We ran transition-state theory on PBEsol on a Cu monomer on a pseudomorphic Ir monolayer supported on Cu(111) (remark: not checked against measurements; probably depends on the cell's size; the added element's arrangement is assumed; the prefactor is assumed, and may be tenfold off) and found that its adatom hop rate per path along the easy diffusion direction at 25 °C is 1.2e+10 s⁻¹, its adatom hop rate per path along the easy diffusion direction at 100 °C is 5.4e+10 s⁻¹ and its adatom hop rate per path along the easy diffusion direction at 250 °C is 3.1e+11 s⁻¹.
We ran transition-state theory on RPBE with PBEsol's prefactor on a single Ru adatom on Ru(0001) with Bi in a quarter of its top layer (remark: not checked against measurements; the clean slab's structure differs between functionals; the added element's arrangement is assumed) and found that its adatom hop rate per path along the easy diffusion direction at 25 °C is 1.3e-05 s⁻¹, its adatom hop rate per path along the easy diffusion direction at 100 °C is 0.041 s⁻¹, its adatom hop rate per path along the easy diffusion direction at 250 °C is 400 s⁻¹ and its adatom hop rate per path along the easy diffusion direction at 400 °C is 66000 s⁻¹.